{"compound": "Ta2LiNaO6", "space_group": "Pmm2, No. 25", "method": "MACE-MPA-0 (machine-learned potential)", "bulk modulus K [GPa]": 145}
{"compound": "Mo2Nb2GeSi7", "space_group": "P4mm, No. 99", "method": "PET-MAD-S 1.6 (machine-learned potential)", "lowest ω_opt(Γ) (< 0 if imaginary) [1/cm]": 104.5}